Calculated properties

r²SCAN run on Mg₂ZrZn₆ in P6/mmm finished: nearest-neighbour Zn–Zn distance = 2.52 Å, distance between the nearest magnesium and zinc atoms = 2.94 Å, distance between the nearest zirconium and zinc atoms = 2.95 Å
r²SCAN run on Ta₅Cr₄Al in P4/mmm finished: distance between the nearest tantalum and chromium atoms = 2.61 Å, distance between the nearest tantalum and aluminum atoms = 2.78 Å
r²SCAN run on Y4HfIr5 in P4/mmm finished: distance between the nearest hafnium and iridium atoms = 2.80 Å, distance between the nearest yttrium and iridium atoms = 2.92 Å
r²SCAN run on CaAg₄F₇ in P1̄ finished: distance between the nearest silver and fluorine atoms = 2.18 Å, distance between the nearest calcium and fluorine atoms = 2.18 Å
r²SCAN run on CaRh₂Zn₃ in P6/mmm finished: distance between the nearest rhodium and zinc atoms = 2.54 Å, distance between the nearest calcium and rhodium atoms = 3.11 Å
r2SCAN+rVV10 run on Cs₂SnS₃ in C2/m finished: distance between the nearest tin and sulfur atoms = 2.34 Å, distance between the nearest cesium and sulfur atoms = 3.39 Å
r²SCAN run on Ta₂RhAl₃ in P6₃/mmc finished: distance between the nearest rhodium and aluminum atoms = 2.50 Å, nearest-neighbour Ta–Ta distance = 2.86 Å
r²SCAN run on Y₃Rh₂Ga₉ in Immm finished: nearest-neighbour Ga–Ga distance = 2.53 Å, distance between the nearest rhodium and gallium atoms = 2.59 Å, distance between the nearest yttrium and rhodium atoms = 3.00 Å, distance between the nearest yttrium and gallium atoms = 3.05 Å
r²SCAN run on La₂CuZn₃Ga₄ in P4̄m2 finished: distance between the nearest zinc and gallium atoms = 2.49 Å, distance between the nearest copper and gallium atoms = 2.51 Å, distance between the nearest lanthanum and zinc atoms = 3.28 Å
r²SCAN run on AgSF in P1̄ finished: nearest-neighbour S–S distance = 1.94 Å, distance between the nearest silver and fluorine atoms = 2.22 Å
r2SCAN+U run on FeSe₄O₁₀ in Pnc2 finished: distance between the nearest selenium and oxygen atoms = 1.66 Å, distance between the nearest iron and oxygen atoms = 1.98 Å
r2SCAN+rVV10 run on K₃U₂ZrS₆ in C2/m finished: distance between the nearest zirconium and sulfur atoms = 2.67 Å, distance between the nearest uranium and sulfur atoms = 2.79 Å, distance between the nearest potassium and sulfur atoms = 3.11 Å
r²SCAN run on Mg₄Ag₃Ge in R3̄m finished: distance between the nearest magnesium and silver atoms = 2.81 Å, distance between the nearest magnesium and germanium atoms = 2.87 Å
r²SCAN run on Sr₃Zn₂Ga₃ in Cmcm finished: nearest-neighbour Ga–Ga distance = 2.63 Å, distance between the nearest zinc and gallium atoms = 2.65 Å, distance between the nearest strontium and zinc atoms = 3.22 Å, distance between the nearest strontium and gallium atoms = 3.23 Å
r²SCAN run on Cu₅ZnGaAl₂ in Cmc2₁ finished: nearest-neighbour Cu–Cu distance = 2.37 Å, distance between the nearest copper and gallium atoms = 2.41 Å, distance between the nearest copper and aluminum atoms = 2.42 Å, distance between the nearest copper and zinc atoms = 2.42 Å
r2SCAN+rVV10 run on Cs₂LiPuCl₆ in Fm3̄m finished: distance between the nearest lithium and chlorine atoms = 2.56 Å, distance between the nearest plutonium and chlorine atoms = 2.70 Å, distance between the nearest cesium and chlorine atoms = 3.72 Å
r2SCAN+rVV10 run on Sr4GeI4 in C2/m finished: distance between the nearest strontium and germanium atoms = 3.02 Å, distance between the nearest strontium and iodine atoms = 3.35 Å
r²SCAN run on Ag₄Au₄In in I4/mmm finished: nearest-neighbour Ag–Ag distance = 2.90 Å, nearest-neighbour Au–Au distance = 2.90 Å, distance between the nearest gold and indium atoms = 2.94 Å
r²SCAN run on MoRhIr₆ in P6̄m2 finished: distance between the nearest rhodium and iridium atoms = 2.69 Å, nearest-neighbour Ir–Ir distance = 2.70 Å, distance between the nearest molybdenum and iridium atoms = 2.71 Å
r2SCAN+U+rVV10 run on FeRu₂(CO)₆Cl₆·3H₂O in P1̄ finished: distance between the nearest hydrogen and oxygen atoms = 0.97 Å, distance between the nearest carbon and oxygen atoms = 1.13 Å, distance between the nearest ruthenium and carbon atoms = 1.87 Å, distance between the nearest iron and oxygen atoms = 2.06 Å, distance between the nearest hydrogen and chlorine atoms = 2.15 Å, distance between the nearest ruthenium and chlorine atoms = 2.42 Å
r2SCAN+rVV10 run on Y(OH)₂I in P2₁/m finished: distance between the nearest oxygen and hydrogen atoms = 0.97 Å, distance between the nearest yttrium and oxygen atoms = 2.31 Å, distance between the nearest hydrogen and iodine atoms = 2.93 Å
r²SCAN run on Ba₅Mg₄Ga₄ in I4/m finished: distance between the nearest magnesium and gallium atoms = 2.82 Å, distance between the nearest barium and gallium atoms = 3.38 Å
r2SCAN+U run on ordered Ba₀.₇₅Sr₀.₂₅CoO₃ in Pmm2 finished: distance between the nearest cobalt and oxygen atoms = 1.87 Å, distance between the nearest strontium and oxygen atoms = 2.73 Å, distance between the nearest barium and oxygen atoms = 2.78 Å
r²SCAN run on Mg8NiZn2 in C2/m finished: distance between the nearest magnesium and nickel atoms = 2.59 Å, distance between the nearest magnesium and zinc atoms = 2.77 Å
r²SCAN run on Ir₄CuAl₅ in P4/mmm finished: distance between the nearest copper and aluminum atoms = 2.56 Å, distance between the nearest iridium and aluminum atoms = 2.59 Å
r²SCAN run on Ag2Zn2F7 in P-1 finished: distance between the nearest zinc and fluorine atoms = 1.96 Å, distance between the nearest silver and fluorine atoms = 2.17 Å
r²SCAN run on BaCu2F6 in P21/m finished: distance between the nearest copper and fluorine atoms = 1.88 Å, distance between the nearest barium and fluorine atoms = 2.65 Å
r2SCAN+rVV10 run on Ho₂SiI₂ in R3̄m finished: distance between the nearest holmium and silicon atoms = 2.86 Å, distance between the nearest holmium and iodine atoms = 3.12 Å
r2SCAN+rVV10 run on Cs₂Sn₃Cl₈ in C2/m finished: distance between the nearest tin and chlorine atoms = 2.65 Å, distance between the nearest cesium and chlorine atoms = 3.38 Å
r²SCAN run on Sr₂₀Ta₈O₃₉ in P1 finished: distance between the nearest tantalum and oxygen atoms = 1.87 Å, distance between the nearest strontium and oxygen atoms = 2.38 Å
r²SCAN run on Ta₄Ni₄Ir₅ in I4/m finished: distance between the nearest tantalum and nickel atoms = 2.53 Å, distance between the nearest tantalum and iridium atoms = 2.62 Å
r2SCAN+rVV10 run on CsNa2LiCl4 in Cmcm finished: distance between the nearest lithium and chlorine atoms = 2.29 Å, distance between the nearest sodium and chlorine atoms = 2.75 Å, distance between the nearest cesium and chlorine atoms = 3.40 Å